amorphous InGaZnO4, O atom (bonded to 1 Ga and 2 Zn; 2.93 Å from the defect) at an O vacancy (charge 0; the missing O was bonded to 2 Ga and 1 Zn; nearest metals In at 2.1 Å, Zn at 2.1 Å, Ga at 2.2 Å, Ga at 2.9 Å and In at 3.2 Å) by LAK on r2SCAN geometries (remark: such values missed their lab check; a learned potential made the glass) → nuclear quadrupole coupling constant C_Q of ¹⁷O 4.96 MHz